First-principles data

* gaseous Sc(OH)(OiPr)2⁺, doublet, cation of: hydroxodiisopropoxoscandium: ωB97X-D3(BJ) distance from the Sc centre to the nearest ligand O atom 1.805 angstrom, longest centre–ligand distance r$_{max}$(Sc–O) 2.145 angstrom, smallest oxygen–scandium–oxygen angle 109 deg, largest ∠O–Sc–O 124 deg